Calculated properties

## Cs4KF5 [R-3m]
PBEsol, at 300 K with vibrations results
PBEsol volume at 300 K including vibrational effects: 25.76 Å3/atom